Simulation summary

[r²SCAN] Cl_N defect in an MIM stack of orthorhombic Hf0.5Zr0.5O2 between TiN(111) electrodes with an excess of 5.6 O/nm², 0.9 Å inside the electrode from interface 1, at a site bonded to 6 Ti, 6.3×10¹³ per cm² (remark: one site in one model): closest-neighbor bond length of the Cl atom, to Ti = 2.33 Å, net atomic charge of Cl from Bader analysis = -0.91 e
[r²SCAN] Cl_C in the Ti3AlC(001)/m-HfO2(001)/Ti3AlC(001) stack, 0.8 Å inside the electrode from interface 1, at a site bonded to 6 Ti, 7.5×10¹³ per cm² (remark: one site in one model; the defect moves or rebonds away from this site): closest-neighbor bond length of the Cl atom, to Ti = 2.31 Å